According to B3LYP-D4/C-PCM, the transition state in the aqueous oxidation of the Si-Ge bond of SiH2(GeH3)-GeH3 (a cluster model of SiGe) by H2O2 with HCl (3 further explicit waters, etchant at 1 mol/L, its parts already together, one-step oxidation; at this point: Si-O forms, Ge-O forms, Si-Ge breaks, O-O breaks and H transfer) has a length of the Si–Ge bond to the leaving group of 2.495 Å, a magnitude of the imaginary vibrational frequency of 604 1/cm, an incipient Si–O bond length of 2.165 Å and an angle between the forming bond and the leaving-group bond of 69 degrees.

According to B3LYP-D4/C-PCM, the intermediate in the aqueous oxidation of the Si-Ge bond of Si(OSiH3)3-GeH3 (a cluster model of SiGe under its native oxide) by peracetic acid (3 further explicit waters, etchant at 1 mol/L, multistep oxidation; at this point: adduct) has a length of the Si–Ge bond to the leaving group of 2.428 Å.

At the B3LYP-D4/C-PCM level, the first transition state in the aqueous cleavage of the Si-Ge bond of Si(OSiH3)(GeH3)2-GeH3 (a cluster model of SiGe under its native oxide) by HF (3 further explicit waters, etchant at 1 mol/L, associative path; at this point: Si-F forms and 2 H transfers) shows a length of the Si–Ge bond to the leaving group of 2.401 Å, a magnitude of the imaginary vibrational frequency of 509 1/cm, an incipient Si–F bond length of 1.993 Å and an angle between the forming bond and the leaving-group bond of 86 degrees.

According to B3LYP-D4/C-PCM, the intermediate in the aqueous cleavage of the Si-Ge bond of Si(GeH3)(OH)2-GeH3 (a cluster model of SiGe) by acid hydrolysis with H3O⁺ (3 further explicit waters, etchant at 1 mol/L, direct path with no adduct; at this point: with the bond broken and a new group on the center) has a length of the Si–Ge bond to the leaving group of 4.248 Å.

According to B3LYP-D4/C-PCM, the third transition state in the aqueous oxidation of the Si-Ge bond of Si(OH)3-GeH3 (a cluster model of SiGe) by peracetic acid (3 further explicit waters, etchant at 1 mol/L, multistep oxidation; at this point: Ge-O forms, Si-Ge breaks, O-O breaks and H transfer) has a length of the Si–Ge bond to the leaving group of 2.477 Å and a magnitude of the imaginary vibrational frequency of 449 1/cm.

At the B3LYP-D4/C-PCM level, the first transition state in the aqueous cleavage of the Si-Ge bond of Si(GeH3)(OH)2-GeH3 (a cluster model of SiGe) by HF with HCl (3 further explicit waters, etchant at 1 mol/L, its parts already together, associative path; at this point: Si-F forms and H transfer) shows a length of the Si–Ge bond to the leaving group of 2.398 Å, a magnitude of the imaginary vibrational frequency of 131 1/cm, an incipient Si–F bond length of 2.081 Å and an angle between the forming bond and the leaving-group bond of 80 degrees.

According to B3LYP-D4/C-PCM, the second transition state in the aqueous cleavage of the Si-Ge bond of Si(GeH3)(OH)2-GeH3 (a cluster model of SiGe) by water (helped by H3PO4) (3 further explicit waters, etchant at 1 mol/L, associative path; at this point: Si-Ge breaks and H transfer) has a length of the Si–Ge bond to the leaving group of 3.010 Å and a magnitude of the imaginary vibrational frequency of 95 1/cm.

According to B3LYP-D4/C-PCM, the first transition state in the aqueous cleavage of the Si-Ge bond of Si(OSiH3)(GeH3)2-GeH3 (a cluster model of SiGe under its native oxide) by water (3 further explicit waters, in pure water, direct path with no adduct; at this point: Si-O forms, Si-Ge breaks and H transfer) has a length of the Si–Ge bond to the leaving group of 2.731 Å, a magnitude of the imaginary vibrational frequency of 80 1/cm, an incipient Si–O bond length of 1.821 Å and an angle between the forming bond and the leaving-group bond of 177 degrees.